DFT results

| formula | symmetry | functional | result |
|---|---|---|---|
| hexagonal BeCdSn₂As₂ | P6₃mc, no. 186 | r²SCAN+rVV10 | net magnetization 0.00 Bohr magnetons per atom |
| monoclinic La₃CuO₅ | C2/m, no. 12 | r²SCAN | theoretical density 5.75 g/cm^3; ΔE vs. competing phases 41 meV atom⁻¹; cohesive energy of the solid 6.45 eV atom⁻¹ |